We ran PBEsol+DMFT on intermetallic Y2RuPtZn (Imm2) and found that its computed electronic band gap is 0.0 eV.
When aluminum gallium selenide (AlGaSe3) (Cc) is calculated with PBEsol, the static dielectric constant ε_0 is 8.
We ran PBEsol on lead aluminum zirconium oxide (PbAl2ZrO6) (P-3m1) and found that its directional harmonic mean hole mass ⟨1/m_h*⟩⁻¹ is 1.430 m_0, its polycrystalline shear modulus in the Voigt-Reuss-Hill approximation is 59.47 GPa, its Hill Young's modulus E_H is 159.0 GPa, its elastic constant C11 is 201.7 GPa and its elastic constant C12 is 113.6 GPa.
We ran r²SCAN on PbSi3 (C2/m) (remark: without LO-TO splitting) and found that its maximum zone-center phonon frequency (no LO-TO splitting) is 504 cm-1.